DFT results

Calculations on Mo<sub>2</sub>Sb<sub>3</sub>BO<sub>12</sub> (C2/c) with r2SCAN yield an energy of formation of -1.77 eV per atom.